DFT results

MnOsSi$_{4}$ in P4/mmm by HSE06 → formation energy -0.04 eV/atom
Zr$_{4}$GaSi in I422 by MS2 (remark: doubtful: it includes the strain energy of another functional's geometry) → formation energy -0.65 eV/atom
MgZn$_{2}$S$_{2}$Se in I$\bar{4}$m2 by LDA → formation energy -1.05 eV/atom
LiZrRuBi in F$\bar{4}$3m by LDA → formation energy -0.44 eV/atom
FrCs$_{3}$At$_{4}$ in Im$\bar{3}$m by SCAN+rVV10 → formation energy -1.74 eV/atom
Rb$_{2}$HOBr in P2$_{1}$/m by PBEsol → formation energy -1.55 eV/atom
Ga2S2Te in I41md by PBEsol → formation energy -0.57 eV/atom
Mg$_{2}$YN in R$\bar{3}$m by r²SCAN → formation energy -0.37 eV/atom
ZrRuGa in Imma by optB88-vdW (remark: doubtful: it includes the strain energy of another functional's geometry) → formation energy -0.49 eV/atom
Pb$_{4}$Se$_{3}$Te in Pmmm by optB88-vdW (remark: doubtful: it includes the strain energy of another functional's geometry) → formation energy -0.56 eV/atom
Al$_{2}$HfZn$_{3}$ in P4/mmm by LDA → formation energy -0.12 eV/atom
MoZn$_{4}$ in Im$\bar{3}$m by r²SCAN → formation energy 0.63 eV/atom
HfAgCu in P4/nmm by optB86b-vdW → formation energy -0.07 eV/atom
BaPtWO$_{6}$ in P312 by PBEsol → formation energy -1.93 eV/atom
CdHgZn$_{2}$TeSe$_{3}$ in Cm by r²SCAN → formation energy -0.60 eV/atom
Ag$_{4}$Pt$_{2}$GaGe in P$\bar{6}$m2 by BLYP (remark: doubtful: it includes the strain energy of another functional's geometry) → formation energy -0.08 eV/atom
Ag$_{2}$CuAl in P4mm by r2SCAN+rVV10 → formation energy -0.06 eV/atom
Rh$_{3}$CoGa$_{2}$ in P2/m by r²SCAN → formation energy -0.50 eV/atom
Al$_{2}$In in C2/m by PET-OMat-S (machine-learned potential) → formation energy 0.15 eV/atom
Ba$_{2}$SrCu$_{6}$Ga$_{3}$ in C2/m by r2SCAN+SOC → formation energy -0.25 eV/atom
ZrRuCoGa in F$\bar{4}$3m by PET-OMat-S (machine-learned potential) → formation energy -0.50 eV/atom
Ti2TaNi in P4/mmm by RPA@r2SCAN → formation energy -0.17 eV/atom
Y$_{2}$ScAg$_{3}$O$_{6}$ in C2/m by WC (remark: doubtful: it includes the strain energy of another functional's geometry) → formation energy -2.31 eV/atom
Mn$_{4}$Pd$_{3}$Pt in P4/mmm by AM05 (remark: not the ground state; doubtful: it includes the strain energy of another functional's geometry) → formation energy -0.10 eV/atom